Calculated properties

1. Mg2In3AlO8 [R-3m]: r2SCAN meta-GGA electron effective mass 0.30 mₑ
2. PbMg3Zn2Se6 [Cm]: WC electron effective mass 1.46 mₑ
3. Na3TaSe4 [I-42m]: vdW-DF-cx electron effective mass 1.11 mₑ
4. La2Al2O2Se3S [Pmc21]: r²SCAN+D3(BJ) electron effective mass 0.75 mₑ
5. Si2Te3S [C2]: GLLB-SC electron effective mass 0.76 mₑ
6. CsKLiBi [R3m]: SCAN+rVV10 (remark: doubtful: the gap is so narrow that the bands may be inverted) electron effective mass 0.09 mₑ
7. MgHg2Se2Te [Imm2]: r2SCAN meta-GGA electron effective mass 0.05 mₑ
8. LuScSe2O6F2 [Pm]: mTASK (remark: doubtful) electron effective mass 1.94 mₑ
9. SbOCl2Br [C2/m]: r2SCAN meta-GGA electron effective mass 1.18 mₑ
10. Ca3Ga3Ge2SbO14 [P321]: GGA-PBEsol electron effective mass 0.38 mₑ
11. Hg2Pb5S4Se3 [R3m]: HSE06 hybrid DFT (remark: doubtful) electron effective mass 0.19 mₑ
12. Hg3ZnSeTe3 [Cm]: HSE06 hybrid DFT (remark: doubtful: the gap is so narrow that the bands may be inverted) electron effective mass 0.02 mₑ
13. manganese(II) carbodiimide [P-6m2]: PBEsol+SOC (remark: doubtful: the gap is so narrow that the bands may be inverted) electron effective mass 1.60 mₑ
14. AuPSeS [P1]: r²SCAN+D3(BJ) electron effective mass 0.34 mₑ
15. CaB2S4 [Cccm]: DFT-LDA electron effective mass 0.57 mₑ
16. CsRb3S2 [P-4m2]: GGA-PBEsol electron effective mass 0.34 mₑ